r²SCAN with HSE06 band edges predicts that a Ba-site vacancy in NbBaSbO6 [No. 163] (remark: further charges may be stable) has a zero-phonon line energy E_ZPL for capture of an electron by the defect with charge -1 of 2.74 eV, a lattice relaxation energy for electron capture by the -1 charge state of 1.49 eV, a mean phonon energy ħω for electron capture at q = -1 of 58 meV, a lower limit on the Huang–Rhys factor for electron capture by a center of charge -1 of 25.8, a configuration-coordinate crossing-point barrier for electron capture by the -1 charge state of 0.27 eV and an emission peak energy for radiative electron capture in charge state -1 of 1.26 eV.